DFT results

rearranged form of bare β-Ga2O3(010), recoil ejection of O from the surface, kick 50° from the outward normal at a random open azimuth to the O atom, which has 2 O-Ga bonds to the surface and is outermost, 1.37 nm² cell at 0 K by DFT (r2SCAN) -> mean d_O-Ga to the surface prior to the kick 1.83 angstrom, net Bader charge of the kicked oxygen atom prior to recoil -1.18 e, mean Bader charge on the bonded Ga neighbors before the kick 1.87 e